First-principles data

Calculations on Ca2LaYGa4SiGe3 (space group Cm) with r2SCAN+SOC (remark: doubtful: it includes the strain energy of another functional's geometry) yield an energy relative to the composition-weighted average of Ca2LaYGa4Si4 and Ca2LaYGa4Ge4 in their C2/m forms of 2.355 meV/atom.